DFT results

| formula | space group | system | method | remark | result |
|---|---|---|---|---|---|
| wurtzite GaN | P63mc | Ge on N's site, charge +2, spin 3/2, about C3v symmetry, nucleus: Ga with 3 N at 1.90 Å and 1 Ge at 2.39 Å, 2.39 Å from the atom with the most spin, mean of 3 alike | PBEsol on HSE06 geometries | - | quadrupole coupling eQVzz/h of ⁶⁹Ga 47.8 MHz; net spin on the atom (in its Voronoi cell) 0.132 electrons |
| beta-Ga2O3 | - | point defect As_{O}, charge +2, spin 1/2, on the O site with 3 Ga at a mean 1.91 Å, about C1 symmetry, nucleus: Ga with 5 O at 1.91 to 2.07 Å and 1 As at 2.48 Å, 2.48 Å from the atom with the most spin | DD-PBE0 on HSE06 geometries | this charge is never the stable one | quadrupole coupling eQVzz/h of ⁶⁹Ga -10.9 MHz; net spin on the atom (in its Voronoi cell) 0.065 electrons |
| InGaZnO4 | P2/m | (V_{O}–V_{Zn}) defect complex, Ga and Zn ordered in rows, charge +1, spin 1/2, on the O site with 2 Ga and 2 Zn at a mean 1.99 Å, about C1 symmetry, nucleus: Ga with 4 O at 1.84 to 1.96 Å, 3.84 Å from the atom with the most spin | DD-PBE0 on HSE06 geometries | the sign means little, as η is near 1 | quadrupole coupling eQVzz/h of ⁶⁹Ga 20.6 MHz |